Computed values

monoclinic P (C2/m); HSE; calculated band gap 3.37 eV; vs experiment: P (black phosphorus, Cmce): band gap = 0.31 eV (300 K)
monoclinic Ba2PrRuO6 (C2/m); r2SCAN+rVV10; density 6.61 g/cm³; energy above competing phases -36 meV/atom
wurtzite AlN (P63mc), V on Al's site; the study of a defect (r2SCAN, along one configuration coordinate); width of the defect's emission band at half its height, at 300 K 0.64 eV; defect's Huang-Rhys factor 8.2
monoclinic CuSi31B16P16 (C2); r²SCAN; formation energy -0.16 eV/atom
MgVO2 (R-3m); r2SCAN+U; overpotential of oxygen evolution 1.86 V; free energy of the step from OH to O 0.05 eV; free energy of adsorbed OH -0.85 eV; distance from 1.6 eV of the free energy of the step from OH to O 1.55 eV
orthorhombic Ca3CdO4 (Cmmm), start: HSE06; GW (G0W0@HSE06); calculated band gap 5.10 eV
monoclinic GeI2F2 (C2/c); an optimally tuned hybrid (PBE-based); tuned share of exact exchange at short range 48.2 %; spread of the Wannier function that it's tuned on 2.91 Å²
orthorhombic Mg4Te3S (Pmm2); r2SCAN+rVV10; flatness of the equilibrium shape 1.01
trigonal LaFeTeO6(10-12) surface (P-31c); r2SCAN+U; ionization energy 6.12 eV
tetragonal Ti2TaO6 (P42/mnm); r²SCAN (remark: the magnetic order is undecided); largest atomic moment 0.34 μB; magnetisation 0.12 T; size of the spin polarisation at Fermi level 100 %; lead of parallel spins over the best other order 2 meV per magnetic atom
pyrochlore Cd2Ta2O7; the study of doping limits (r2SCAN, against HSE06's band edges); n-type doping limit below the conduction-band bottom -0.19 eV; p-type doping limit above the valence-band top 1.64 eV
orthorhombic YSn2 (Cmcm); r²SCAN; shear modulus 41 GPa; Young's modulus 100 GPa
cubic Cd2Sb2O7 (Fd-3m); r2SCAN+rVV10; shear modulus 95 GPa; Young's modulus 243 GPa
Bi2Sb2Te3 (R-3m); r2SCAN+rVV10; net magnetic moment 0.00 μB/atom
K2Si4O9 (P-1), (011) surface; r²SCAN; ionization energy 4.62 eV
cubic NbV2 (Fd-3m); r²SCAN; bulk modulus 195 GPa
orthorhombic Sr4Ga3Ge(001) surface (Pmm2); RPBE; adsorption energy of N by RPBE -0.14 eV
TiSb3C8N8H20F24 (P1); r2SCAN+rVV10; volume 10.6 Å³/atom
orthorhombic HfZr2N4(001) surface (Pnma); r²SCAN; ionization energy 5.36 eV
monoclinic Cu2HgSiTe3S (Cm); r²SCAN; calculated band gap 0.24 eV
cubic Sr3CdO4 (Pm-3m); r2SCAN+rVV10; formation energy -2.57 eV/atom
hexagonal Zr5Sb3 (P63/mcm); r²SCAN (remark: the magnetic order is undecided); largest atomic moment 0.22 μB; magnetisation 0.09 T; size of the spin polarisation at Fermi level 23 %; lead of parallel spins over the best other order 2 meV per magnetic atom
tetragonal PdPb2 (I4/mcm); r²SCAN; shear modulus 20 GPa; Young's modulus 54 GPa
tetragonal TaMnIr2 (P4/mmm); r²SCAN; spin polarisation of the current, negative for the minority spin 0.00 %; lowest plasma frequency of any direction 3.53 eV; highest plasma frequency of any direction 5.15 eV; resistivity times mean free path 13.5 10⁻¹⁶ Ω m²; resistivity times mean free path, along the best axis 9.3 10⁻¹⁶ Ω m²; resistivity times mean free path, along the worst axis 17.5 10⁻¹⁶ Ω m²